formula & space group & theory & surface formation energy [J/m2] \\
\hline
Ag2CdSiTeS3(010) surface & No. 8 & r2SCAN meta-GGA & 0.40 \\
GaTiTaO6(110) surface & No. 102 & r2SCAN meta-GGA & 0.83 \\